Q: What does r2SCAN+rVV10 give for Rb4LaNp3S8 [R-3m]?
A: The valence-band effective DOS at 300 K is 7.8e+19 cm^-3, the energy offset ΔE to the next same-spin valence band is 0.00 eV and the absolute energy difference between the majority- and minority-spin VBMs is 2.15 eV.